Calculations on CoSeCl (P3m1, #156) with r2SCAN+rVV10 yield a ΔEf of -0.6 eV atom⁻¹.

With r²SCAN, we obtain for CeTcMnSi2 (I-4m2, #119) a ΔEf of -0.7 eV atom⁻¹.

With r2SCAN+rVV10, we obtain for GaTa4Te4S4 (F-43m, #216) a ΔEf of -0.8 eV atom⁻¹.

Calculations on Bi2CdIrO8 (Cmmm, #65) with r²SCAN yield a ΔEf of -1.0 eV atom⁻¹.

Calculations on ZnNiScO4 (C2/c, #15) with r2SCAN+U yield a ΔEf of -2.2 eV atom⁻¹.

With r²SCAN, we obtain for Ca2IrGa6 (C2/m, #12) a ΔEf of -0.5 eV atom⁻¹.

Calculations on Rb2Pa2PuTe6 (C2/m, #12) with r2SCAN+rVV10 yield a ΔEf of -1.2 eV atom⁻¹.

Calculations on La3Mg (C2/m, #12) with r²SCAN yield a ΔEf of 0.0 eV atom⁻¹.

With r²SCAN, we obtain for BaIrSi (Cmce, #64) a ΔEf of -0.8 eV atom⁻¹.

Calculations on TiCr2Mn (F-43m, #216) with r²SCAN yield a ΔEf of 0.0 eV atom⁻¹.

Calculations on U5Re3C8 (P4/mbm, #127) with r²SCAN yield a ΔEf of -0.3 eV atom⁻¹.

With r²SCAN, we obtain for Na2UTeO7 (Ama2, #40) a ΔEf of -2.2 eV atom⁻¹.